Q: What does r²SCAN+D3(BJ) give for AlB7As8 (Pmm2)?
A: The density is 3.764 g/cm³, the mean distance to the nearest neighbour is 1.975 Å, the lattice constant a is 3.437 Å, the lattice constant b is 14.94 Å, the lattice constant c is 6.032 Å and the mean distance from the As site to its first shell of neighbours is 1.979 Å.

Experimentally, CdSe (P63mc) has a density of 5760 kg/m³.
Q: What does DFT-PBEsol give for CdSe (Fm-3m)?
A: The density is 7.160 g/cm³, the mean distance to the nearest neighbour is 2.810 Å, the lattice constant a is 5.621 Å and the shortest distance from Cd to another atom is 2.810 Å.

Task: estimate the DFT-PBEsol result for KCrSe2 (R3m).
Answer: density 4.540 g/cm³, mean distance to the nearest neighbour 2.707 Å, lattice constant a 3.779 Å, lattice constant c 22.09 Å and mean distance from the Cr site to its 6 nearest neighbours 2.544 Å

Q: What does DFT-PBEsol give for Cd3SeTe2 (P-6m2)?
A: The density is 7.181 g/cm³, the mean distance to the nearest neighbour is 2.932 Å, the lattice constant a is 4.115 Å, the lattice constant c is 10.59 Å and the mean distance from the Cd site to its first shell of neighbours is 2.987 Å.

Task: estimate the DFT-PBEsol result for LaSc2N3 (P-3m1).
Answer: density 5.675 g/cm³, mean distance to the nearest neighbour 2.330 Å, lattice constant a 3.321 Å, lattice constant c 8.299 Å and mean distance from the La site to its 6 nearest neighbours 2.521 Å

Task: estimate the PBE+D3(BJ) result for H2TaVS6 (R3).
Answer: density 4.678 g/cm³, mean distance to the nearest neighbour 1.939 Å, lattice constant a 5.657 Å, lattice constant c 16.38 Å and mean distance from the V site to its 6 nearest neighbours 2.342 Å

In the lab, CaTiO3 (I4/mcm) shows a = 5.498, c = 7.783 Å (tetragonal, high-temperature phase, between 1498 and 1634 K). In the lab, CaTiO3 (perovskite, Pnma) shows a density of 4.01 g/cm³ (from specific gravity).
Q: What does DFT-PBE give for tetragonal CaTiO3?
A: The density is 3.933 g/cm³, the mean distance to the nearest neighbour is 2.059 Å, the lattice constant a is 5.413 Å, the lattice constant c is 7.834 Å and the mean distance from the Ti site to its 6 nearest neighbours is 1.963 Å.

Q: What does DFT-PBE give for HgMgSeTe (R3m)?
A: The density is 5.615 g/cm³, the mean distance to the nearest neighbour is 2.721 Å, the lattice constant a is 4.494 Å, the lattice constant c is 21.89 Å and the mean distance from the Mg site to its 4 nearest neighbours is 2.712 Å.

Task: estimate the DFT-PBEsol result for AgBeSb (P63mc).
Answer: density 6.896 g/cm³, mean distance to the nearest neighbour 2.461 Å, lattice constant a 4.359 Å, lattice constant c 6.984 Å and mean distance from the Ag site to its 14 nearest neighbours 3.294 Å

Q: What does rev-vdW-DF2 give for AlBAs2 (C2/m)?
A: The density is 4.226 g/cm³, the mean distance to the nearest neighbour is 2.104 Å, the lattice constant a is 12.58 Å, the lattice constant b is 3.633 Å, the lattice constant c is 6.537 Å and the β of the conventional cell is 99.21 °.

Task: estimate the DFT-PBEsol result for DyAuSn (P63mc).
Answer: density 11.53 g/cm³, mean distance to the nearest neighbour 2.850 Å, lattice constant a 4.643 Å, lattice constant c 7.376 Å and mean distance from the Dy site to its 14 nearest neighbours 3.328 Å

Task: estimate the DFT-PBE result for Mo3Ni2Si10 (I4/mmm).
Answer: density 5.180 g/cm³, mean distance to the nearest neighbour 2.413 Å, lattice constant a 3.559 Å, lattice constant c 34.73 Å and mean distance from the Mo site to its 8 nearest neighbours 2.588 Å

Task: estimate the DFT-PBEsol result for AlInC3N6 (R3c).
Answer: density 3.212 g/cm³, mean distance to the nearest neighbour 1.384 Å, lattice constant a 5.781 Å, lattice constant c 28.06 Å and mean distance from the Al site to its 6 nearest neighbours 2.010 Å

Task: estimate the DFT-PBEsol result for Au2MnSn (Fm-3m).
Answer: density 13.14 g/cm³, mean distance to the nearest neighbour 2.856 Å, lattice constant a 6.596 Å and mean distance from the Mn site to its 8 nearest neighbours 2.856 Å

Task: estimate the DFT-PBEsol result for HfSiCSn (P3m1).
Answer: density 7.914 g/cm³, mean distance to the nearest neighbour 2.229 Å, lattice constant a 3.221 Å, lattice constant c 23.62 Å and mean distance from the Hf site to its first shell of neighbours 2.863 Å

Task: estimate the DFT-PBEsol result for ordered Sn0.5Si0.5O2 (Cmmm).
Answer: density 5.860 g/cm³, mean distance to the nearest neighbour 1.844 Å, lattice constant a 6.278 Å, lattice constant b 6.436 Å, lattice constant c 2.956 Å and mean distance from the Si site to its 6 nearest neighbours 1.836 Å

Experiment gives MgSe (Fm-3m) a density of 4.21 g/cm³ (rock salt) and a = 5.45 Å (rock-salt, 298 K).
Task: estimate the DFT-PBEsol result for rock-salt MgSe (Fm-3m).
Answer: density 4.242 g/cm³, mean distance to the nearest neighbour 2.724 Å, lattice constant a 5.448 Å and mean distance from the Se site to its 6 nearest neighbours 2.724 Å

Task: estimate the DFT-PBEsol result for Ba2LaTaO6 (C2/m).
Answer: density 7.237 g/cm³, mean distance to the nearest neighbour 2.169 Å, lattice constant a 10.45 Å, lattice constant b 6.045 Å, lattice constant c 6.131 Å and β of the conventional cell 125.1 °

Task: estimate the DFT-PBEsol result for ordered Sn0.625Si0.375 (R3m).
Answer: density 4.880 g/cm³, mean distance to the nearest neighbour 2.601 Å, lattice constant a 4.329 Å, lattice constant c 42.62 Å and mean distance from the Sn site to its 4 nearest neighbours 2.679 Å

Measurements on Co2FeGe (Fm-3m) find a = 5.743 Å.
Task: estimate the DFT-PBEsol result for L21 Co2FeGe.
Answer: density 8.998 g/cm³, mean distance to the nearest neighbour 2.453 Å, lattice constant a 5.666 Å and mean distance from the Ge site to its 8 nearest neighbours 2.453 Å

In experiments on LuInO3 (P63cm), the density is 8.3 g/cm³.
Q: What does DFT-PBE give for LuInO3 (C2/m)?
A: The density is 8.069 g/cm³, the mean distance to the nearest neighbour is 2.132 Å, the lattice constant a is 12.15 Å, the lattice constant b is 3.339 Å, the lattice constant c is 7.131 Å and the β of the conventional cell is 106.1 °.

Q: What does DFT-PBE give for Ga2PN (R3m)?
A: The density is 4.729 g/cm³, the mean distance to the nearest neighbour is 2.091 Å, the lattice constant a is 3.562 Å, the lattice constant c is 17.68 Å and the mean distance from the N site to its 4 nearest neighbours is 2.093 Å.

In experiments on FeSi (P213), the density is 6.21 g/cm³ (cubic) and a = 4.476 Å (FeSi type (B20)).
Task: estimate the DFT-r2SCAN result for epsilon-FeSi.
Answer: density 6.524 g/cm³, mean distance to the nearest neighbour 2.257 Å, lattice constant a 4.405 Å and mean distance from the Fe site to its 7 nearest neighbours 2.363 Å

Q: What does DFT-PBE give for LiPbLaHf3O9 (P3m1)?
A: The density is 7.951 g/cm³, the mean distance to the nearest neighbour is 2.092 Å, the lattice constant a is 5.828 Å, the lattice constant c is 7.331 Å and the mean distance from the Pb site to its 3 nearest neighbours is 2.471 Å.